neutral Si atom interacting with a neutral Ar atom in vacuum, head-on approach along the lowest potential curve found, at the stated c.m. energy; scalar-relativistic MP2 (remark: not checked against measurements); distance of closest approach (at 1000 eV) 0.4273 Å; distance of closest approach (at 3000 eV) 0.262 Å
acetic acid adsorbed on Si(100)-(2×1), with one H on each dimer atom, not dissociated, surface concentration 0.85E14 cm-2; r²SCAN+rVV10 (remark: not checked against measurements; at best metastable, as a reacted form is lower in r2SCAN+rVV10); adsorption energy (negative if bound) -0.36 eV
AlN, layered hexagonal, buckling suppressed by constraint, Sc dopant on 25% of cation sites, εxx = εyy = +2% referred to the wurtzite phase's (0001) plane, one SQS realization, Al₃₆Sc₁₂N₄₈; LDA (remark: the same calculation in HSE06 missed its lab check); calculated band gap (counting any defect levels) 1.57 eV
(0001) face of beta-Si₃N₄ carrying 6.0 OH and 6.0 NH groups per square nanometer, etch step (*N)2SiF2 + HF(g) + NH3(g) → (*N)SiF3 + *NH + NH3(g) (HF breaking the Si-N back bond, with NH3 as the proton's relay; once the site has reacted with 1 HF; the site also has a dative bond to *NH2), periodic slab with a lateral area of 1.50 nm²; RPBE//r²SCAN+rVV10 (remark: r2SCAN+rVV10 missed its lab check on barriers; a higher saddle may lie on the way; a lower adsorbed state, with the proton already passed, may exist; a lower path may exist; a proton is already shared or passed in the adsorbed state; the saddle covers only a later part of the step; the surface is metastable, as it has a lower form); activation barrier (from the adsorbed state) 2.00 eV
hafnium atom replacing molybdenum next to a missing sulfur atom in a free-standing 2H-MoS₂ monolayer; rev-vdW-DF2; most stable charge with Fermi level in mid gap -1 e
the reaction Ti(CH3NCH2)(N(CH3)2)Cl2* → Ti(N(CH3)2)Cl2* + CH3NCH2* on Si/Ti-terminated C54-TiSi2(131) (axes a < b < c); rev-vdW-DF2; Ti-N distance in the transition state (breaking bond) 2.60 Å; magnitude of the transition state's imaginary frequency (rigid slab) 155 cm-1; net Bader charge on the adsorbate in the transition state -1.48 e; zero-point correction to the forward barrier 0.00 eV
monoclinic IGZO (space group P2/m), Sn replacing Ga adjacent to an O vacancy defect, with an ordered cation distribution, O site with local environment 2 Ga + 2 Zn, mean neighbour distance 1.99 Å, net spin moment 0 μB when the charge is +3 and 1 μB when it is +2, in a metastable geometry when it is +3; DD-r²SCAN + one-dimensional multiphonon theory with HSE06 coupling (remark: one charge is never the lowest (negative U); the pair isn't bound at some charges; from an extrapolated curve; near or past the s-wave limit, so it only shows fast capture; such values missed their lab check badly, and real capture can be far faster); direct multiphonon capture cross-section at 300 K (electron capture at charge +3) 1.6e-14 cm²
Langmuir–Hinshelwood step Zn(C₂H₅)₂* + IrF₆* → Zn(C₂H₅)₂F* + IrF₅* on Ir(111); rev-vdW-DF2 (remark: this method missed its lab check; the path may rise further; only an estimate, as no saddle converged; a reactant or product has no intact minimum); activation barrier from the separately adsorbed reactants 0.55 eV
hydroxylated monoclinic ZrO₂(1̄11), with 4.5 bridging OH per nm², etch step *Zr + *OH + HBr(g) → *Zr-Br + H2O(g) (HBr turning OH into H2O), lateral cell area of 1.33 nm²; r²SCAN+rVV10; zero-point correction to the reaction energy (from the separated reactants to the separated products) 0.05 eV
cleavage of the Hf–HN(CH₃)₂ bond in adsorbed Hf(HN(CH₃)₂)(NH₂), yielding Hf(NH₂)* + HN(CH₃)₂*, on Hf/N-terminated HfN(100); r²SCAN+rVV10//rev-vdW-DF2 (remark: the same calculation in rev-vdW-DF2 missed its lab check; the program warned about an electronic state; no saddle, as the path falls straight to the products); energy of the proposed path's top above the adsorbed reactant 0.67 eV
Ti(0001) at a terrace loading of 3.4 Br/nm², etch step *TiBr + *Br → TiBr2(g) (the Ti is an adatom, and takes Br from the terrace), lateral cell area of 1.19 nm²; rev-vdW-DF2//r²SCAN+rVV10 (remark: not checked against measurements; its electronic state is in doubt; r2SCAN+rVV10's magnetism here may be an artefact; the open-shell product is less sure); reaction energy (to the separated products) 5.16 eV; desorption energy of the gaseous product 5.12 eV
tetragonal (P42/nmc) HfO2 with Sc on 3.12% of the cation sites and H on 1.56% of the anion sites, stress-free, one quasi-random Hf31ScO63H cell; LDA (remark: not checked against measurements); mean optical permittivity 5.24
amorphous Al2O3 on amorphous InGaZnO4, O atom (bonded to 1 H at 0.98 Å, 1 Ga at 1.88 Å and 1 Zn at 2.02 Å; bonded to the added H; 2.2 Å into the amorphous InGaZnO4 from the interface) at Si on Ga's site with added H (charge +2; 2.2 Å into the amorphous InGaZnO4 from the interface) in a stack; PBEsol ΔSCF on HSE06 geometries (remark: atoms' shifts narrowly missed their lab check; one small model of the interface; includes a wider rearrangement of the stack); core-level O 1s binding-energy shift (relative to the mean line inside the amorphous InGaZnO4 without the defect) 1.61 eV; initial-state part of the O 1s shift (relative to the mean line inside the amorphous InGaZnO4 without the defect) 0.70 eV; final-state (screening) part of the O 1s shift (relative to the mean line inside the amorphous InGaZnO4 without the defect) 0.91 eV
unimolecular decomposition C₂F₃I⁻ → F⁻ + CF₂CI in vacuum, parent molecule: trifluoroiodoethylene; ωB97M-V//ωB97X-D3(BJ) (remark: not checked against measurements); dissociation energy at 0 K 2.60 eV
tetragonal dititanium nitride (space group P4₂/mnm), Si replacing Ti, Δμi ≤ 0 and vacancy E_f ≥ 0 as the only bounds on the rich limits, no limits from other compounds; RPBE on r²SCAN geometries (remark: not checked against measurements); solution energy (Ti-rich, Si from bulk Si) 3.05 eV; solution energy (N-rich, Si from bulk Si) 1.27 eV
Ru/Si-terminated RuSi(110) (CsCl structure) with one Si atom at a depth of 4.2 Å replaced by Br; rev-vdW-DF2 (remark: this method missed its lab check on pure metals); substitution energy (Br taken from gaseous HBr minus ½ H2, Si returned to solid Si) 4.72 eV
unimolecular decomposition ZrCl₃(NC₄H₈)⁻ → Cl⁻ + ZrCl₂(NC₄H₈) in vacuum, ligand: pyrrolidino; ωB97M-V//ωB97X-D3(BJ) (remark: not checked against measurements); dissociation energy at 0 K 2.51 eV
AlMe2Cl adsorbed on amorphous SiO2 with 4.1 Si-CH3 per nm², not dissociated, surface concentration 0.69E14 cm-2; ωB97M-V//r²SCAN+rVV10 (remark: not checked against measurements; one small patch, and a learned potential made the glass; counts from the monomer, though the vapour can be largely dimers); adsorption energy (negative if bound) -1.04 eV
gas-phase dissociation Hmmp⁺ → CH3OCHC(CH3)2OH + H⁺, parent molecule: 1-methoxy-2-methyl-2-propanol; ωB97M-V//ωB97X-D3(BJ) (remark: not checked against measurements); dissociation energy at 0 K 8.79 eV
the gas-phase reaction SiMe2(OMe)2 + NH3 → SiMe2(NH2)(OMe) + MeOH; transition-state theory on ωB97M(2)//PBE0-D3(BJ) (remark: not checked against measurements; the barrier from the reactants' complex may be much higher); log10 of the rate per molecule in s⁻¹ under 100 Pa of the co-reactant (200 °C) -12.9; log10 of the rate per molecule in s⁻¹ under 100 Pa of the co-reactant (300 °C) -10.3; log10 of the rate per molecule in s⁻¹ under 100 Pa of the co-reactant (400 °C) -8.4
Ru(0001) fully covered with fcc-site H, C atom (in C2H5O; bonded to 3 H and C) of reacted MeCHO (turned into C2H5O (with H from the slab, on Ru)), adsorbed at an areal density of 0.99/nm²; PBEsol ΔSCF on r²SCAN+rVV10 geometries (remark: other products may be lower; the hole is probably overscreened in this small cell); core-level C 1s binding energy (from the Fermi level, calibrated to one measured line) 284.86 eV
gaseous HfCpCl2, name: dichloro(cyclopentadienyl)hafnium; ωB97M-V//ωB97X-D3(BJ) (remark: a ground state's spin is unsure); change in the anion's energy on relaxing from the neutral's geometry -0.05 eV
a-HfSiO₄, reaction Hf-O + H2 → Hf-H + H-O of one molecule with one Hf-O bond, attack at Hf 7-fold coordinated by O, leaving O 2-fold coordinated by Hf with a 122° bond angle, one 1.94 Å bond chosen for low TS and product energies; r²SCAN+rVV10 (remark: a learned potential made the glass; other bonds change too; the attacked bond doesn't fully break); zero-point correction to the transition-state energy (relative to the free gas and the empty glass) 0.13 eV; zero-point correction to the reaction energy (from the free gas and the empty glass) 0.25 eV
bare RuAl(110) surface, surface Ru atom (bonded to 6 Al and 4 Ru, and to Cl of the adsorbate; level with the adsorbate-free surface's top heavy atom; one of 2 alike) beside reacted SiMe2Cl2 (split into C2H6Si (on Ru) and 2 × Cl (on Al and Ru)), adsorbed at an areal density of 1.00/nm²; RPBE ΔSCF on r²SCAN+rVV10 geometries (remark: its lab check passed, but had no case like this; its calibration, in a metal, may not carry over; other products may be lower); core-level Ru 3d5/2 binding energy (from the Fermi level, calibrated to one measured line) 278.62 eV
tetragonal copper dialuminide (space group I4/mcm), O at a vacancy trap on the Cu sublattice, relative to the defect-free crystal, O adjacent to 4 Al, H₂O as O source and H₂ as by-product, pure Cu as reservoir for the removed Cu; PBEsol on rescaled r²SCAN geometries (remark: not checked against measurements); solution energy (without zero-point energy) -0.06 eV; solution energy (with zero-point energy from r2SCAN) -0.29 eV
gas-phase ion-pair formation e⁻ + SiMe3(OtBu) → SiMe3⁺ + OtBu⁻ + e⁻; ωB97M-V//ωB97X-D3(BJ) (remark: not checked against measurements); thermochemical threshold energy at 0 K 9.40 eV
fluorinated MgO (111) facet (13.1 bridging F/nm² before exchange) that has lost 3.3 O/nm² and gained 2 F for every O lost, removal of one surface atom as MgF2(g), lateral cell area of 0.92 nm²; HSE06//r²SCAN+rVV10 (remark: not checked against measurements; a rebuilt layer, which a real surface needn't reach; an upper bound); removal energy (at the easiest site found, with any ligands taken from the surface) 3.96 eV
gaseous MnO⁺, quintet, cation of: manganese monoxide; ωB97X-D3(BJ); Mn-O distance 1.736 Å
elementary step CH₃C(CH₂)(CH₃)N* + * → CH₃C(CH₃)N* + CH₂* on Al-terminated Al₃Ta(110); rev-vdW-DF2; C-C distance in the transition state (breaking bond) 2.29 Å; magnitude of the transition state's imaginary frequency (rigid slab) 193 cm-1; net Bader charge on the adsorbate in the transition state -2.49 e; zero-point correction to the forward barrier -0.07 eV
a-In–Ga–Zn–O with cation ratio In:Ga:Zn = 1:2:1, Ga atom (bonded to 4 O; 3.47 Å from the defect) at interstitial H (charge +1; as a hydroxyl; nearest metals Ga at 2.4 Å, Zn at 2.7 Å, In at 2.7 Å, Ga at 2.8 Å and In at 3.0 Å); HSE06 on r²SCAN geometries (remark: such values missed their lab check; a learned potential made the glass); quadrupole coupling C_Q of ⁷¹Ga 11.6 MHz
single Hf atom on freestanding graphene containing a V6 pore (one missing hexagon), at the site where it adsorbs; r²SCAN+rVV10; Bader charge of Hf 2.21 e; Hirshfeld moment of Hf 0.08 μB; net spin moment 1.07 μB; shortest Hf-C distance 2.26 Å
gaseous Sn(OH)(dmap)⁻, doublet, rearranged, anion of: (1-dimethylamino-2-propoxo)(hydroxo)tin; ωB97X-D3(BJ) (remark: the ion is at best metastable); zero-point energy 5.009 eV